formula & space group & case & method & result \\
\hline
tetragonal Bi$_2$ClLaO$_4$ & P4/mmm & neutral antisite La on the Bi sublattice, 32-site supercell & DFT-r2SCAN & avg. 1NN radial relaxation around the defect (+ outward, − inward) 0.062 Å; maximum atomic displacement in the host lattice 0.169 Å \\
WMoSTe3 & P3m1 & neutral Mo-on-W antisite, 24-atom cell & DFT-HSE06 & computed widest gap in the density of states around E$_F$ 0.874 eV; computed E$_{gap}$ (HOMO-LUMO) 0.874 eV \\
trigonal Cd$_3$S$_2$Se(11-20) surface & P3m1 & thickness t = 4.3 Å & rev-vdW-DF2 & electron affinity (EA) 4.16 eV \\
tetragonal C$_2$TaTi & P4/mmm & - & DFT-PBEsol & density of states within about 0.2 eV of the Fermi energy 0.295 states/eV per atom; Fermi velocity averaged over the Fermi surface 6.878 10⁵ m/s \\